Computed values

We ran PBEsol on NiB (Cmcm) and found that its K_0 is 283 GPa. When NiAlPSe (R3m) is calculated with PBEsol, the K_0 is 88 GPa. We ran rVV10 on MnSF (P3m1) (remark: not the ground state) and found that its K_0 is 39 GPa. We ran PBEsol on LaZnIn2 (P4/mmm) and found that its K_0 is 60 GPa.